DFT results

Within r2SCAN+rVV10, a (010) slab of AuAlS2 (gold aluminum sulfide) in P2/c, #13 (7.1 Å film) is found to have a γ_surf of 0.38 J/m². A (11-20) slab of wurtsalt ZnZrN2 in P3m1, #156 (6.5 Å film) was studied in r2SCAN, where its γ_surf equals 1.54 J/m².